DFT results

## NbAg3Se4 (P-43m, No. 215)
r²SCAN0 results
calculated direct gap E_g,dir: 3.469 eV

## CsSr2SbO (P4/mmm)
rSCAN results
calculated direct gap E_g,dir: 0.185 eV

## CaTlSeCl (R3m)
HISS results
calculated direct gap E_g,dir: 3.736 eV

## ZnGa2SiAs4 (I-42m)
HISS results
calculated direct gap E_g,dir: 2.168 eV

## Ca2NI (P63/mmc, No. 194), +1% (10-10) biaxial strain
GGA-PBEsol results
calculated direct gap E_g,dir: 2.395 eV

## rock-salt PbSe (Fm-3m), at 4 GPa
r²SCAN results
calculated direct gap E_g,dir: 0.426 eV
observed: PbSe (rocksalt, Fm-3m) at ambient pressure: smallest direct gap = 0.29 eV (300 K)

## 2H-elemental silicon, -2% (11-20) biaxial strain
HSE results
calculated direct gap E_g,dir: 1.413 eV
total energy per atom referenced to zero strain: 11.74 meV per atom
mean biaxial stress (tension positive): -4.769 GPa
observed: unstrained Si (Fd-3m): smallest direct gap = 3.4 eV (300 K)

## TiHfMg2O6 (R3, No. 146), +1.5% [0001] uniaxial strain, lateral dimensions fixed
GGA-PBEsol results
calculated direct gap E_g,dir: 3.759 eV

## TiZnSc2O6 (R-3, No. 148)
GGA-PBEsol results
calculated direct gap E_g,dir: 2.994 eV

## In2LaCsI6 (R3, No. 146)
HSE03 results
calculated direct gap E_g,dir: 2.905 eV

## TaLiNaCsS4 (I-4, No. 82)
rev-vdW-DF2 results
calculated direct gap E_g,dir: 2.533 eV

## Al2Ga3As4Sb (Imm2, No. 44)
HSE results
calculated direct gap E_g,dir: 1.280 eV
directional harmonic mean hole mass ⟨1/m_h*⟩⁻¹: 0.179 m_e

## SiGe9 (I-4m2, No. 119), +1.6% [110] uniaxial strain, lateral dimensions fixed
r²SCAN results
calculated direct gap E_g,dir: 0.485 eV

## Zn3MgSi4As8 (P1, No. 1)
DFT-LDA results
calculated direct gap E_g,dir: 0.933 eV

## Al2In3As5 (R3m, No. 160), +4.5% axial strain in the [0001] direction
r²SCAN50 results
calculated direct gap E_g,dir: 2.899 eV
total energy per atom referenced to zero strain: 20.27 meV per atom
σ_uniaxial (tensile > 0): 5.700 GPa

## TaGa2AsO8 (Cmmm, No. 65), -1.2% (010) biaxial strain
HSE results
calculated direct gap E_g,dir: 3.270 eV
total energy per atom referenced to zero strain: 6.110 meV per atom
mean biaxial stress (tension positive): -8.208 GPa

## GaY2Lu3N6 (P-6m2, No. 187)
HSE results
calculated direct gap E_g,dir: 2.157 eV
directional harmonic mean hole mass ⟨1/m_h*⟩⁻¹: 0.332 m_e

## AlPSSe3 (P1, No. 1)
GGA-PBEsol results
calculated direct gap E_g,dir: 1.567 eV

## AuYS2 (C2/m, No. 12), in the YAuSe2 lattice
evGW0@PBEsol results
calculated direct gap E_g,dir: 3.954 eV

## lead zirconium oxide (R-3c, No. 167)
DD-r²SCANH results
calculated direct gap E_g,dir: 4.381 eV

## SnIn2TeO8 (Cmmm, No. 65), under 4 GPa pressure
r²SCANh results
calculated direct gap E_g,dir: 2.573 eV

## Hg2Br3I (Cm, No. 8), under 1 GPa pressure
DFT-LDA results
remark: doubtful: it relaxed to a cell whose proportions differ from the given one's by over 8%
calculated direct gap E_g,dir: 0.795 eV

## Al6P5As (P3m1, No. 156), under 1.5 GPa pressure
MS2 results
calculated direct gap E_g,dir: 2.576 eV

## Sr2BaSb2 (P-3m1, No. 164)
GGA-PBEsol results
calculated direct gap E_g,dir: 0.879 eV